Calculated properties

We ran RPBE on r2SCAN geometries on an Al interstitial in TiTaN2 (I41/amd) (an ordered alloy) (remark: not checked against measurements) and found that its solution energy (against bulk Al) is 7.65 eV. When one CH4 molecule in amorphous SiCN:H with a hydrogen content of 39 at.% (simulation cell Si36N22C28H54) (at one cell's lowest site, centred 2.88 Å from the nearest atom of the undisturbed glass, closest contact H to H 2.37 Å) is calculated with PBE0-D3(BJ) on r2SCAN+rVV10 geometries (remark: not checked against measurements; the glass is a bond-switching model), the solution energy (from the free gas, negative if bound) is -0.39 eV. We ran DD-PBE0 on r2SCAN geometries on an extra La atom in amorphous fluorosilicate glass (SiOF) with 7% F (charge +1, Fermi level at mid-gap, mean over cells' lowest sites) (remark: not checked against measurements; the glass is a bond-switching model) and found that its solution energy (against a free La atom) is -5.61 eV. We ran r2SCAN+rVV10 on one Ne atom in low-density non-crystalline SiO2 (at one cell's lowest site, centred 3.07 Å from the nearest atom of the undisturbed glass, closest contact Ne to O 3.08 Å) (remark: not checked against measurements; the glass is a bond-switching model) and found that its solution energy (from the free gas, negative if bound) is -0.11 eV and its zero-point correction to the solution energy is 0.01 eV. We ran rev-vdW-DF2 on r2SCAN+rVV10 geometries on one CH4 molecule in a-SiBCN (8 at.% H, Si28B24N54C8H10 supercell) (at one cell's lowest site, centred 2.61 Å from the nearest atom of the undisturbed glass, closest contact H to H 2.04 Å) (remark: not checked against measurements; the glass is a bond-switching model; bonds of the glass change; for the intact gas, which may also react with the glass; counted from a lower form of the glass) and found that its solution energy (from the free gas, negative if bound) is -0.02 eV. When an extra Sr atom in fluorosilicate glass (SiOF) with 7% F (charge +1, Fermi level at mid-gap, mean over cells' lowest sites) is calculated with DD-PBE0 on r2SCAN geometries (remark: not checked against measurements; the glass is a bond-switching model), the solution energy (against a free Sr atom) is -2.90 eV. We ran RPBE on rescaled r2SCAN geometries on the V_Al–H complex in IrAl (Pm-3m) (H next to 2 Ir, including the vacancy's formation, H taken from H2 gas, removed Al referred to the pure element) (remark: not checked against measurements; the real crystal is probably full of vacancies, unlike this ideal one) and found that its solution energy (without zero-point energy) is 2.05 eV and its solution energy (with zero-point energy from r2SCAN) is 2.10 eV. When the V_Al–O complex in RuAl (Pm-3m) (O next to 2 Al and 2 Ru, one Ru atom moved from its own site to a site of Al, including the vacancy's formation, O taken from O2 gas, removed Al referred to the pure element) is calculated with r²SCAN (remark: not checked against measurements), the solution energy (without zero-point energy) is 2.08 eV and the solution energy (with zero-point energy) is 2.10 eV. When one Cl2 molecule in Si28B6P4O75 glass (a borophosphosilicate with Si, B and P in the atomic proportions 14:3:2) (at one cell's lowest site, centred 2.73 Å from the nearest atom of the undisturbed glass, closest contact Cl to O 2.93 Å) is calculated with r2SCAN+rVV10 (remark: not checked against measurements; the glass is a bond-switching model), the solution energy (from the free gas, negative if bound) is -0.44 eV and the zero-point correction to the solution energy is 0.03 eV. We ran r²SCAN on interstitial Si in amorphous Ta75Si25 (relaxed from the largest voids, mean over sites) (remark: not checked against measurements; a learned potential made the glass) and found that its solution energy (against bulk Si) is 0.04 eV. We ran PBEsol on r2SCAN geometries on an extra Re atom in amorphous Ta2N (relaxed from the largest voids, mean over sites) (remark: not checked against measurements; a learned potential made the glass) and found that its solution energy (against bulk Re) is 0.39 eV. We ran r2SCAN on r2SCAN+rVV10 geometries on one He atom in amorphous phase of HfAl2O5 (at one cell's lowest site, centred 2.24 Å from the nearest atom of the undisturbed glass, closest contact He to O 2.31 Å) (remark: not checked against measurements; a learned potential made the glass) and found that its solution energy (from the free gas, negative if bound) is 0.44 eV. We ran RPBE on rescaled r2SCAN geometries on the V_Si–F complex in RuSi (Pm-3m) (F next to 8 Ru and 6 Si, including the vacancy's formation, F taken from F2 gas, removed Si referred to the pure element) (remark: not checked against measurements) and found that its solution energy (without zero-point energy) is 0.34 eV and its solution energy (with zero-point energy from r2SCAN) is 0.34 eV. When interstitial Rh in amorphous NbN (relaxed from the largest voids, mean over sites) is calculated with r²SCAN (remark: not checked against measurements; a learned potential made the glass; the glass settled further at some sites), the solution energy (against bulk Rh) is 0.21 eV. When an extra Ga atom in amorphous fluorosilicate glass (SiOF) with 7% F (charge +1, Fermi level at mid-gap, mean over cells' lowest sites) is calculated with PBEsol on r2SCAN geometries (remark: not checked against measurements; the glass is a bond-switching model), the solution energy (against bulk Ga) is 0.97 eV and the solution energy (against a free Ga atom) is -2.09 eV. We ran PBEsol on r2SCAN geometries on interstitial Ge in amorphous Ru50Ta50 (relaxed from the largest voids, mean over sites) (remark: not checked against measurements; a learned potential made the glass) and found that its solution energy (against bulk Ge) is -0.51 eV and its solution energy at the easiest hop's saddle (against bulk Ge) is 0.79 eV.